Relaxed structures from a DFT study of the reaction O-Ti(NMe2)3* → O-Ti(NMe2)(NMeCH2)* + HNMe2 (hydrogen transfer between ligands; following O-H* + Ti(NMe2)4 → O-Ti(NMe2)3* + HNMe2; the grafted Ti is bonded to one O of the surface) on hydroxylated anatase TiO2(001), with 4.7 terminal OH per nm²

They can include metastable forms and reference structures, such as a clean host or a free molecule. Learned potentials proposed many of the starting structures, and made any amorphous part.

A slab (C4H22N2O78Ti37), relaxed in r2SCAN+rVV10 with the first 63 atoms held:
143
Lattice="11.3252 0 0 0 11.3252 0 0 0 30" pbc="T T F"
H 8.209 0.358 6
H 1.219 0.565 6.51
H 5.074 3.08 6.616
O 7.602 0.597 6.709
H 11.316 2.146 6.725
O 0.296 0.587 6.818
O 3.492 0.589 6.821
H 3.692 1.567 6.768
H 7.426 2.144 6.76
O 11.254 3.138 6.788
O 4.137 3.077 6.883
O 7.269 3.125 6.881
O 0.017 5.879 7.621
O 3.733 5.895 7.627
O 7.56 5.909 7.598
O 11.28 9.149 7.622
O 3.805 9.166 7.598
O 7.571 9.197 7.658
Ti 11.31 4.165 8.206
Ti 3.755 10.856 8.22
Ti 7.536 10.867 8.233
Ti 3.772 4.221 8.28
Ti 7.527 4.213 8.252
Ti 11.322 10.812 8.269
Ti -0.001 7.499 8.414
Ti 3.772 7.538 8.405
Ti 7.549 7.511 8.417
O 9.453 11.131 8.65
O 5.666 11.151 8.643
O 1.91 3.917 8.657
O 9.411 4.004 8.693
O 5.644 4.198 8.778
O 5.663 7.532 8.775
O 9.434 7.519 8.785
O 1.884 7.566 8.78
O 1.871 10.9 8.752
O 3.765 3.738 10.233
O 7.541 3.722 10.218
O 11.323 3.737 10.187
O 7.551 11.246 10.197
O 11.315 11.25 10.237
O 3.781 11.277 10.204
O 3.774 7.502 10.328
O 7.546 7.479 10.333
O 11.324 7.494 10.337
Ti 1.874 3.714 10.639
Ti 9.431 3.734 10.633
Ti 5.655 11.305 10.639
Ti 9.438 11.298 10.65
Ti 5.659 3.75 10.664
Ti 1.887 7.501 10.727
Ti 5.658 7.518 10.728
Ti 9.437 7.51 10.728
Ti 1.89 11.271 10.658
O 1.876 1.839 11.058
O 5.665 1.846 11.06
O 9.434 1.844 11.06
O 1.883 5.615 11.093
O 5.657 5.632 11.125
O 9.435 5.617 11.103
O 1.894 9.389 11.119
O 5.66 9.404 11.093
O 9.427 9.398 11.096
O 5.636 11.291 12.607
O 9.453 11.302 12.644
O 1.86 3.722 12.679
O 5.684 3.719 12.698
O 9.421 3.725 12.678
O 1.89 7.507 12.675
O 5.664 7.515 12.71
O 9.427 7.507 12.695
O 1.88 11.294 12.661
Ti 1.889 9.405 13.024
Ti 5.651 9.412 13.011
Ti 9.443 9.411 13.01
Ti 5.638 1.827 13.058
Ti 1.878 1.853 13.085
Ti 9.436 1.867 13.06
Ti 1.879 5.61 13.084
Ti 5.68 5.591 13.104
Ti 9.424 5.604 13.109
O 0.002 9.38 13.424
O 3.771 9.406 13.437
O 7.546 9.432 13.401
O 3.754 1.834 13.524
O 7.567 1.769 13.528
O 3.79 5.62 13.539
O 11.297 1.796 13.562
O 7.542 5.636 13.582
O 11.314 5.613 13.551
O 5.66 1.464 14.974
O 1.896 6.026 15
O 1.884 9.406 15.007
O 9.436 9.435 14.974
O 5.666 9.519 14.985
O 1.879 1.711 15.106
O 9.436 5.822 15.105
O 9.408 1.841 15.185
O 5.654 5.728 15.163
Ti 3.775 9.424 15.336
Ti 7.548 9.445 15.286
Ti 11.323 9.399 15.32
Ti 7.541 1.425 15.443
Ti 3.771 1.409 15.479
Ti 11.299 1.44 15.495
Ti 0.01 6.087 15.489
Ti 3.783 6.087 15.455
Ti 7.559 6.085 15.555
O 3.846 7.768 16.098
O 7.52 7.799 16.053
O 11.285 7.778 16.136
O 3.725 11.071 16.145
O 7.635 11.112 16.092
O 11.301 11.094 16.074
O 4.111 2.481 16.912
H 3.867 3.455 16.938
O 3.399 4.943 16.882
O 0.252 5.011 16.907
H 5.897 2.446 16.959
O 6.896 2.457 16.974
H 0.126 4.022 16.961
H 2.438 4.945 17.049
O 0.102 2.447 17.085
O 7.636 5.274 17.178
H 0.935 2.26 17.536
Ti 7.455 3.841 18.241
H 9.675 1.397 18.95
H 10.009 5.271 18.921
H 5.416 5.797 19.14
N 9.177 3.41 19.236
C 10.141 4.277 19.328
H 4.088 4.673 19.435
N 6.01 3.811 19.456
C 5.118 4.92 19.718
H 6.252 1.756 19.827
C 9.407 2.069 19.767
H 4.583 2.315 19.838
H 11.104 4.007 19.753
C 5.608 2.59 20.12
H 8.499 1.698 20.245
H 10.213 2.073 20.505
H 5.126 5.188 20.784
H 5.651 2.686 21.214

A slab (C4H22N2O78Ti37), relaxed in r2SCAN+rVV10 with the first 63 atoms held:
143
Lattice="11.3252 0 0 0 11.3252 0 0 0 30" pbc="T T F"
H 8.209 0.358 6
H 1.219 0.565 6.51
H 5.074 3.08 6.616
O 7.602 0.597 6.709
H 11.316 2.146 6.725
O 0.296 0.587 6.818
O 3.492 0.589 6.821
H 3.692 1.567 6.768
H 7.426 2.144 6.76
O 11.254 3.138 6.788
O 4.137 3.077 6.883
O 7.269 3.125 6.881
O 0.017 5.879 7.621
O 3.733 5.895 7.627
O 7.56 5.909 7.598
O 11.28 9.149 7.622
O 3.805 9.166 7.598
O 7.571 9.197 7.658
Ti 11.31 4.165 8.206
Ti 3.755 10.856 8.22
Ti 7.536 10.867 8.233
Ti 3.772 4.221 8.28
Ti 7.527 4.213 8.252
Ti 11.322 10.812 8.269
Ti -0.001 7.499 8.414
Ti 3.772 7.538 8.405
Ti 7.549 7.511 8.417
O 9.453 11.131 8.65
O 5.666 11.151 8.643
O 1.91 3.917 8.657
O 9.411 4.004 8.693
O 5.644 4.198 8.778
O 5.663 7.532 8.775
O 9.434 7.519 8.785
O 1.884 7.566 8.78
O 1.871 10.9 8.752
O 3.765 3.738 10.233
O 7.541 3.722 10.218
O 11.323 3.737 10.187
O 7.551 11.246 10.197
O 11.315 11.25 10.237
O 3.781 11.277 10.204
O 3.774 7.502 10.328
O 7.546 7.479 10.333
O 11.324 7.494 10.337
Ti 1.874 3.714 10.639
Ti 9.431 3.734 10.633
Ti 5.655 11.305 10.639
Ti 9.438 11.298 10.65
Ti 5.659 3.75 10.664
Ti 1.887 7.501 10.727
Ti 5.658 7.518 10.728
Ti 9.437 7.51 10.728
Ti 1.89 11.271 10.658
O 1.876 1.839 11.058
O 5.665 1.846 11.06
O 9.434 1.844 11.06
O 1.883 5.615 11.093
O 5.657 5.632 11.125
O 9.435 5.617 11.103
O 1.894 9.389 11.119
O 5.66 9.404 11.093
O 9.427 9.398 11.096
O 5.655 11.293 12.618
O 9.438 11.301 12.645
O 1.863 3.715 12.677
O 5.682 3.717 12.697
O 9.421 3.722 12.679
O 1.881 7.506 12.686
O 5.656 7.515 12.706
O 9.447 7.512 12.684
O 1.871 11.294 12.656
Ti 1.883 9.404 13.024
Ti 5.655 9.41 13.011
Ti 9.441 9.409 13.011
Ti 1.876 1.846 13.086
Ti 5.638 1.832 13.063
Ti 9.426 1.868 13.054
Ti 1.874 5.601 13.088
Ti 5.67 5.593 13.101
Ti 9.448 5.61 13.1
O 3.771 9.407 13.429
O 7.548 9.388 13.41
O 11.324 9.394 13.427
O 3.756 1.814 13.518
O 0.003 5.595 13.549
O 3.782 5.619 13.536
O 7.571 1.757 13.553
O 11.279 1.791 13.573
O 7.547 5.629 13.556
O 5.658 1.574 15.003
O 9.461 5.942 15.046
O 1.895 5.955 15.033
O 9.433 9.432 14.982
O 1.885 9.458 15.003
O 5.665 9.518 14.984
O 1.879 1.711 15.093
O 5.645 5.761 15.14
O 9.393 1.883 15.241
Ti 3.773 9.435 15.324
Ti 7.547 9.422 15.298
Ti 11.322 9.435 15.324
Ti 3.76 1.425 15.484
Ti 7.533 1.444 15.471
Ti 11.284 1.473 15.501
Ti 0.009 6.119 15.508
Ti 3.789 6.092 15.453
Ti 7.575 6.101 15.489
O 0.004 7.817 16.138
O 3.821 7.779 16.084
O 7.499 7.804 16.107
O 3.752 11.089 16.133
O 7.621 11.123 16.064
O 11.279 11.125 16.086
O 3.485 4.975 16.936
O 7.748 5.058 16.938
O 4.041 2.458 16.965
H 3.874 3.447 16.974
H 0.046 4.11 17.014
O 0.103 5.103 16.982
H 5.848 2.255 17.102
O 0.199 2.518 17.05
O 6.84 2.315 17.16
H 2.539 5.004 17.151
H 1.102 2.421 17.381
Ti 7.3 3.881 18.203
H 9.306 1.642 18.707
H 6.489 6.716 18.837
H 4.754 6.376 18.93
C 9.695 2.509 19.23
H 10.025 5.397 19.238
N 8.982 3.59 19.309
N 6.008 4.725 19.275
C 5.731 6.143 19.373
H 4.014 4.077 19.489
H 10.696 2.459 19.648
H 5.232 2.826 19.75
C 5.01 3.889 19.908
C 9.555 4.752 19.985
H 5.72 6.472 20.421
H 8.761 5.308 20.484
H 10.303 4.448 20.721
H 4.972 4.064 20.991

A slab (C4H22N2O78Ti37), relaxed in r2SCAN+rVV10 with the first 63 atoms held:
143
Lattice="11.3252 0 0 0 11.3252 0 0 0 30" pbc="T T F"
H 8.209 0.358 6
H 1.219 0.565 6.51
H 5.074 3.08 6.616
O 7.602 0.597 6.709
H 11.316 2.146 6.725
O 0.296 0.587 6.818
O 3.492 0.589 6.821
H 3.692 1.567 6.768
H 7.426 2.144 6.76
O 11.254 3.138 6.788
O 4.137 3.077 6.883
O 7.269 3.125 6.881
O 0.017 5.879 7.621
O 3.733 5.895 7.627
O 7.56 5.909 7.598
O 11.28 9.149 7.622
O 3.805 9.166 7.598
O 7.571 9.197 7.658
Ti 11.31 4.165 8.206
Ti 3.755 10.856 8.22
Ti 7.536 10.867 8.233
Ti 3.772 4.221 8.28
Ti 7.527 4.213 8.252
Ti 11.322 10.812 8.269
Ti -0.001 7.499 8.414
Ti 3.772 7.538 8.405
Ti 7.549 7.511 8.417
O 9.453 11.131 8.65
O 5.666 11.151 8.643
O 1.91 3.917 8.657
O 9.411 4.004 8.693
O 5.644 4.198 8.778
O 5.663 7.532 8.775
O 9.434 7.519 8.785
O 1.884 7.566 8.78
O 1.871 10.9 8.752
O 3.765 3.738 10.233
O 7.541 3.722 10.218
O 11.323 3.737 10.187
O 7.551 11.246 10.197
O 11.315 11.25 10.237
O 3.781 11.277 10.204
O 3.774 7.502 10.328
O 7.546 7.479 10.333
O 11.324 7.494 10.337
Ti 1.874 3.714 10.639
Ti 9.431 3.734 10.633
Ti 5.655 11.305 10.639
Ti 9.438 11.298 10.65
Ti 5.659 3.75 10.664
Ti 1.887 7.501 10.727
Ti 5.658 7.518 10.728
Ti 9.437 7.51 10.728
Ti 1.89 11.271 10.658
O 1.876 1.839 11.058
O 5.665 1.846 11.06
O 9.434 1.844 11.06
O 1.883 5.615 11.093
O 5.657 5.632 11.125
O 9.435 5.617 11.103
O 1.894 9.389 11.119
O 5.66 9.404 11.093
O 9.427 9.398 11.096
O 5.617 11.287 12.601
O 9.449 11.3 12.642
O 1.862 3.725 12.676
O 5.679 3.72 12.698
O 9.422 3.724 12.681
O 1.889 7.51 12.672
O 5.667 7.514 12.711
O 9.433 7.506 12.696
O 1.882 11.297 12.665
Ti 1.885 9.408 13.026
Ti 5.646 9.412 13.012
Ti 9.442 9.411 13.011
Ti 5.624 1.825 13.051
Ti 1.869 1.86 13.079
Ti 9.425 1.862 13.07
Ti 1.884 5.616 13.084
Ti 5.682 5.59 13.105
Ti 9.441 5.6 13.109
O 0 9.39 13.427
O 3.768 9.4 13.441
O 7.543 9.44 13.403
O 3.74 1.841 13.534
O 7.545 1.771 13.507
O 3.8 5.62 13.545
O 11.299 1.799 13.563
O -0.001 5.611 13.553
O 7.551 5.641 13.586
O 5.649 1.41 14.954
O 1.907 6.054 14.991
O 1.881 9.404 15.009
O 9.43 9.425 14.974
O 5.662 9.51 14.987
O 1.873 1.756 15.135
O 9.38 1.785 15.145
O 9.45 5.812 15.107
O 5.67 5.712 15.177
Ti 3.771 9.42 15.341
Ti 7.545 9.435 15.287
Ti 11.32 9.41 15.327
Ti 7.522 1.398 15.421
Ti 3.768 1.414 15.484
Ti 11.324 1.449 15.494
Ti 0.027 6.098 15.5
Ti 3.788 6.083 15.462
Ti 7.574 6.072 15.542
O 7.517 7.777 16.044
O 3.855 7.764 16.107
O 11.283 7.788 16.142
O 3.714 11.073 16.139
O 7.622 11.093 16.103
O 11.286 11.099 16.079
O 4.217 2.502 16.881
H 5.859 2.47 16.92
O 6.876 2.461 16.933
H 3.905 3.457 16.935
O 3.384 4.927 16.865
O 0.325 5.043 16.919
O 11.238 2.519 17.02
H 0.204 4.05 16.962
H 2.423 4.918 17.043
O 7.727 5.245 17.18
H 10.388 2.533 17.481
Ti 7.484 3.81 18.187
H 5.663 5.979 18.888
H 10.297 4.919 19.055
N 9.097 3.22 19.197
H 4.216 5.041 19.269
H 8.192 1.323 19.382
N 6.026 3.964 19.366
C 10.172 3.942 19.501
C 5.268 5.192 19.533
H 9.922 1.348 19.716
C 8.991 1.907 19.843
H 4.452 2.676 19.885
H 6.057 1.953 19.981
H 10.969 3.516 20.102
C 5.496 2.874 20.156
H 5.319 5.538 20.574
H 8.783 2.013 20.91
H 5.536 3.098 21.231

A slab (C4H22N2O78Ti37), relaxed in r2SCAN+rVV10 with the first 63 atoms held:
143
Lattice="11.3252 0 0 0 11.3252 0 0 0 30" pbc="T T F"
H 8.209 0.358 6
H 1.219 0.565 6.51
H 5.074 3.08 6.616
O 7.602 0.597 6.709
H 11.316 2.146 6.725
O 0.296 0.587 6.818
O 3.492 0.589 6.821
H 3.692 1.567 6.768
H 7.426 2.144 6.76
O 11.254 3.138 6.788
O 4.137 3.077 6.883
O 7.269 3.125 6.881
O 0.017 5.879 7.621
O 3.733 5.895 7.627
O 7.56 5.909 7.598
O 11.28 9.149 7.622
O 3.805 9.166 7.598
O 7.571 9.197 7.658
Ti 11.31 4.165 8.206
Ti 3.755 10.856 8.22
Ti 7.536 10.867 8.233
Ti 3.772 4.221 8.28
Ti 7.527 4.213 8.252
Ti 11.322 10.812 8.269
Ti -0.001 7.499 8.414
Ti 3.772 7.538 8.405
Ti 7.549 7.511 8.417
O 9.453 11.131 8.65
O 5.666 11.151 8.643
O 1.91 3.917 8.657
O 9.411 4.004 8.693
O 5.644 4.198 8.778
O 5.663 7.532 8.775
O 9.434 7.519 8.785
O 1.884 7.566 8.78
O 1.871 10.9 8.752
O 3.765 3.738 10.233
O 7.541 3.722 10.218
O 11.323 3.737 10.187
O 7.551 11.246 10.197
O 11.315 11.25 10.237
O 3.781 11.277 10.204
O 3.774 7.502 10.328
O 7.546 7.479 10.333
O 11.324 7.494 10.337
Ti 1.874 3.714 10.639
Ti 9.431 3.734 10.633
Ti 5.655 11.305 10.639
Ti 9.438 11.298 10.65
Ti 5.659 3.75 10.664
Ti 1.887 7.501 10.727
Ti 5.658 7.518 10.728
Ti 9.437 7.51 10.728
Ti 1.89 11.271 10.658
O 1.876 1.839 11.058
O 5.665 1.846 11.06
O 9.434 1.844 11.06
O 1.883 5.615 11.093
O 5.657 5.632 11.125
O 9.435 5.617 11.103
O 1.894 9.389 11.119
O 5.66 9.404 11.093
O 9.427 9.398 11.096
O 1.902 11.276 12.619
O 5.656 11.3 12.626
O 9.423 11.301 12.639
O 1.881 3.718 12.669
O 5.654 3.733 12.693
O 9.438 3.732 12.681
O 1.881 7.495 12.705
O 5.673 7.521 12.695
O 9.434 7.519 12.673
Ti 1.893 9.395 13.038
Ti 5.669 9.421 13.032
Ti 9.427 9.422 13.029
Ti 1.889 1.819 13.073
Ti 5.65 1.851 13.105
Ti 9.423 1.871 13.098
Ti 1.887 5.57 13.113
Ti 5.677 5.605 13.127
Ti 9.42 5.615 13.107
O 3.778 9.424 13.428
O 7.551 9.432 13.432
O 11.323 9.438 13.421
O 7.547 1.833 13.547
O 11.314 1.823 13.502
O 3.763 1.857 13.519
O 7.546 5.603 13.546
O 0.011 5.618 13.553
O 3.768 5.65 13.559
O 1.869 1.4 14.962
O 5.63 1.586 15.041
O 9.442 6 15.013
O 5.662 9.429 14.981
O 9.439 9.37 14.982
O 1.89 9.452 14.985
O 9.459 1.706 15.083
O 1.887 5.677 15.138
O 5.663 5.822 15.105
Ti 3.779 9.418 15.345
Ti 11.323 9.416 15.329
Ti 7.551 9.424 15.364
Ti 3.748 1.385 15.495
Ti 7.53 1.435 15.52
Ti 11.321 1.397 15.453
Ti 3.765 6.047 15.515
Ti 11.316 6.06 15.5
Ti 7.558 6.093 15.554
O 0.093 7.741 16.055
O 3.755 7.73 16.081
O 7.578 11.064 16.145
O 11.272 11.058 16.125
O 7.508 7.792 16.158
O 3.787 11.027 16.168
O 0.386 2.593 16.82
O 3.472 2.489 16.854
O 7.451 2.523 16.898
H 7.507 3.522 16.924
H 3.652 3.469 16.975
H 11.263 4.056 17.002
O 3.892 5 17.048
O 10.978 5.026 17.01
O 7.814 5.052 16.968
H 1.332 2.578 17.06
H 4.666 5.139 17.607
Ti 9.291 5.331 18.269
N 9.842 7.057 18.667
H 0.537 7.586 18.664
H 10.734 8.958 18.67
H 8.714 2.551 18.793
H 7.779 7.623 18.759
C 10.904 7.939 19.049
C 8.56 7.03 19.247
C 9.268 2.793 19.703
N 9.7 4.177 19.706
H 10.129 2.113 19.762
H 10.968 8.014 20.144
H 8.517 7.057 20.343
H 8.613 2.581 20.559
C 10.431 4.529 20.901
H 10.729 5.578 20.875
H 0.011 3.916 21.006
H 9.819 4.367 21.799

A slab (C4H22N2O78Ti37), relaxed in r2SCAN+rVV10 with the first 63 atoms held:
143
Lattice="11.3252 0 0 0 11.3252 0 0 0 30" pbc="T T F"
H 8.209 0.358 6
H 1.219 0.565 6.51
H 5.074 3.08 6.616
O 7.602 0.597 6.709
H 11.316 2.146 6.725
O 0.296 0.587 6.818
O 3.492 0.589 6.821
H 3.692 1.567 6.768
H 7.426 2.144 6.76
O 11.254 3.138 6.788
O 4.137 3.077 6.883
O 7.269 3.125 6.881
O 0.017 5.879 7.621
O 3.733 5.895 7.627
O 7.56 5.909 7.598
O 11.28 9.149 7.622
O 3.805 9.166 7.598
O 7.571 9.197 7.658
Ti 11.31 4.165 8.206
Ti 3.755 10.856 8.22
Ti 7.536 10.867 8.233
Ti 3.772 4.221 8.28
Ti 7.527 4.213 8.252
Ti 11.322 10.812 8.269
Ti -0.001 7.499 8.414
Ti 3.772 7.538 8.405
Ti 7.549 7.511 8.417
O 9.453 11.131 8.65
O 5.666 11.151 8.643
O 1.91 3.917 8.657
O 9.411 4.004 8.693
O 5.644 4.198 8.778
O 5.663 7.532 8.775
O 9.434 7.519 8.785
O 1.884 7.566 8.78
O 1.871 10.9 8.752
O 3.765 3.738 10.233
O 7.541 3.722 10.218
O 11.323 3.737 10.187
O 7.551 11.246 10.197
O 11.315 11.25 10.237
O 3.781 11.277 10.204
O 3.774 7.502 10.328
O 7.546 7.479 10.333
O 11.324 7.494 10.337
Ti 1.874 3.714 10.639
Ti 9.431 3.734 10.633
Ti 5.655 11.305 10.639
Ti 9.438 11.298 10.65
Ti 5.659 3.75 10.664
Ti 1.887 7.501 10.727
Ti 5.658 7.518 10.728
Ti 9.437 7.51 10.728
Ti 1.89 11.271 10.658
O 1.876 1.839 11.058
O 5.665 1.846 11.06
O 9.434 1.844 11.06
O 1.883 5.615 11.093
O 5.657 5.632 11.125
O 9.435 5.617 11.103
O 1.894 9.389 11.119
O 5.66 9.404 11.093
O 9.427 9.398 11.096
O 5.656 11.3 12.627
O 9.43 11.283 12.608
O 1.885 3.726 12.671
O 5.647 3.729 12.691
O 9.438 3.723 12.683
O 1.876 7.508 12.682
O 5.667 7.524 12.694
O 9.428 7.508 12.694
O 1.89 11.294 12.655
Ti 1.882 9.414 13.039
Ti 5.66 9.419 13.03
Ti 9.431 9.404 13.03
Ti 5.657 1.847 13.109
Ti 9.433 1.834 13.077
Ti 1.891 1.86 13.102
Ti 1.876 5.607 13.108
Ti 5.659 5.598 13.114
Ti 9.436 5.582 13.123
O 3.772 9.428 13.426
O 7.546 9.441 13.43
O 11.318 9.418 13.429
O 0.002 1.825 13.508
O 7.548 1.849 13.522
O 3.772 5.643 13.529
O 3.766 1.835 13.555
O 7.541 5.619 13.552
O 11.319 5.616 13.558
O 9.445 1.419 14.969
O 5.678 1.603 15.049
O 1.898 5.919 15.044
O 1.883 9.39 14.986
O 5.658 9.429 14.98
O 9.431 9.423 14.985
O 1.856 1.696 15.088
O 5.636 5.811 15.097
O 9.432 5.8 15.095
Ti 3.77 9.438 15.343
Ti 11.319 9.401 15.349
Ti 7.545 9.421 15.35
Ti 3.779 1.442 15.541
Ti 7.562 1.393 15.49
Ti 11.32 1.386 15.467
Ti 0.005 6.068 15.543
Ti 3.777 6.106 15.492
Ti 7.552 6.059 15.527
O 3.787 7.776 16.113
O 7.54 7.751 16.109
O 11.303 7.767 16.144
O 0.032 11.046 16.135
O 3.749 11.062 16.14
O 7.535 11.037 16.167
O 7.805 2.515 16.852
O 10.947 2.542 16.857
H 7.643 3.495 16.915
O 3.842 2.483 16.954
H 3.808 3.477 17.018
H 0.021 4.076 17.022
O 3.61 5.046 17.008
O 0.147 5.065 17.001
O 7.475 5.077 17.029
H 10.002 2.54 17.093
H 2.747 5.135 17.439
H 9.051 8.639 18.188
H 6.632 8.363 18.576
H 5.832 3.43 18.692
Ti 7.293 5.705 18.824
H 10.194 7.488 18.913
C 9.284 8.063 19.095
N 8.192 7.186 19.444
C 6.821 7.624 19.363
C 6.026 3.39 19.77
H 9.479 8.778 19.902
H 6.547 2.445 19.966
N 6.805 4.536 20.208
H 5.053 3.357 20.275
H 6.325 7.862 20.305
C 7.055 4.556 21.63
H 7.615 3.665 21.947
H 7.631 5.441 21.895
H 6.113 4.569 22.193
